* Cs2 H6 K1 Ru1 (Fm-3m): DFT-r2SCAN mean atomic volume 17.7 Å³ per atom
* As1 In1 O4 (Cmcm): WC mean atomic volume 13.1 Å³ per atom